DFT results

| compound | symmetry | functional | result |
|---|---|---|---|
| AmKNb<sub>4</sub>O<sub>12</sub> | Amm2, no. 38 | r²SCAN | 300 K effective density of valence-band states N<sub>V</sub> 3e+20 per cm³; E(VB) − E(VB−1) in the spin channel of the valence-band maximum 0.06 eV; depth of the opposite-spin valence-band top below the VBM 1.13 eV |
| Ca<sub>4</sub>CoO<sub>14</sub>Si<sub>4</sub>Zn | P-4, no. 81 | r²SCAN+U | 300 K effective density of valence-band states N<sub>V</sub> 6.2e+20 per cm³; E(VB) − E(VB−1) in the spin channel of the valence-band maximum 0.19 eV; depth of the opposite-spin valence-band top below the VBM 0.82 eV |
| B<sub>6</sub>GdH<sub>3</sub>O<sub>12</sub> | R3c, no. 161 | r²SCAN | 300 K effective density of valence-band states N<sub>V</sub> 8e+20 per cm³; E(VB) − E(VB−1) in the spin channel of the valence-band maximum 0.00 eV; depth of the opposite-spin valence-band top below the VBM 0.05 eV |
| MgMn<sub>2</sub>O<sub>8</sub>P<sub>2</sub> | C2, no. 5 | r²SCAN+U | 300 K effective density of valence-band states N<sub>V</sub> 1.4e+20 per cm³; E(VB) − E(VB−1) in the spin channel of the valence-band maximum 1.20 eV; depth of the opposite-spin valence-band top below the VBM 0.61 eV |
| Gd2O2ICl | P4mm | r²SCAN+rVV10 | 300 K effective density of valence-band states N<sub>V</sub> 1.1e+20 per cm³; E(VB) − E(VB−1) in the spin channel of the valence-band maximum 0.62 eV; depth of the opposite-spin valence-band top below the VBM 0.09 eV |
| C<sub>18</sub>H<sub>10</sub>Ca<sub>2</sub>CuO<sub>14</sub> | P-1, no. 2 | r²SCAN+rVV10 | 300 K effective density of valence-band states N<sub>V</sub> 6.4e+20 per cm³; E(VB) − E(VB−1) in the spin channel of the valence-band maximum 0.21 eV; depth of the opposite-spin valence-band top below the VBM 0.25 eV |
| HgFePuO6 | P-31c | r²SCAN+U | 300 K effective density of valence-band states N<sub>V</sub> 1e+21 per cm³; E(VB) − E(VB−1) in the spin channel of the valence-band maximum 0.00 eV; depth of the opposite-spin valence-band top below the VBM 0.13 eV |
| K<sub>4</sub>La<sub>3</sub>PuTe<sub>8</sub> | R-3m, no. 166 | r²SCAN+rVV10 | 300 K effective density of valence-band states N<sub>V</sub> 4.8e+19 per cm³; E(VB) − E(VB−1) in the spin channel of the valence-band maximum 0.00 eV; depth of the opposite-spin valence-band top below the VBM 0.40 eV |
| C<sub>3</sub>H<sub>12</sub>CuN<sub>2</sub>O<sub>9</sub>S | P-1, no. 2 | r²SCAN+rVV10 | 300 K effective density of valence-band states N<sub>V</sub> 7.8e+20 per cm³; E(VB) − E(VB−1) in the spin channel of the valence-band maximum 0.35 eV; depth of the opposite-spin valence-band top below the VBM 0.56 eV |
| CrF<sub>2</sub>MgO<sub>8</sub>P<sub>2</sub>V | P1, no. 1 | r²SCAN+U | 300 K effective density of valence-band states N<sub>V</sub> 1.5e+21 per cm³; E(VB) − E(VB−1) in the spin channel of the valence-band maximum 0.27 eV; depth of the opposite-spin valence-band top below the VBM 1.39 eV |
| YbOBr | P4/nmm | r²SCAN+rVV10 | 300 K effective density of valence-band states N<sub>V</sub> 9.2e+19 per cm³; E(VB) − E(VB−1) in the spin channel of the valence-band maximum 0.00 eV; depth of the opposite-spin valence-band top below the VBM 0.23 eV |
| C<sub>6</sub>H<sub>6</sub>Br<sub>2</sub>Cl<sub>2</sub>CuN<sub>4</sub> | P2<sub>1</sub>/c, no. 14 | r²SCAN+rVV10 | 300 K effective density of valence-band states N<sub>V</sub> 2e+20 per cm³; E(VB) − E(VB−1) in the spin channel of the valence-band maximum 0.00 eV; depth of the opposite-spin valence-band top below the VBM 0.18 eV |
| Br<sub>8</sub>K<sub>2</sub>TlW | P-1, no. 2 | r²SCAN+U+rVV10 | 300 K effective density of valence-band states N<sub>V</sub> 8.6e+19 per cm³; E(VB) − E(VB−1) in the spin channel of the valence-band maximum 0.88 eV; depth of the opposite-spin valence-band top below the VBM 0.46 eV |
| F<sub>5</sub>O<sub>7</sub>V<sub>6</sub> | P1, no. 1 | r²SCAN+U | 300 K effective density of valence-band states N<sub>V</sub> 4.9e+19 per cm³; E(VB) − E(VB−1) in the spin channel of the valence-band maximum 0.15 eV; depth of the opposite-spin valence-band top below the VBM 2.51 eV |
| GdH<sub>2</sub>IO<sub>2</sub> | P2<sub>1</sub>/m, no. 11 | r²SCAN+rVV10 | 300 K effective density of valence-band states N<sub>V</sub> 4.1e+19 per cm³; E(VB) − E(VB−1) in the spin channel of the valence-band maximum 0.04 eV |
| Ag<sub>2</sub>CoS<sub>6</sub>V<sub>2</sub> | C2/m, no. 12 | r²SCAN | 300 K effective density of valence-band states N<sub>V</sub> 3.4e+20 per cm³; E(VB) − E(VB−1) in the spin channel of the valence-band maximum 0.00 eV; depth of the opposite-spin valence-band top below the VBM 0.02 eV |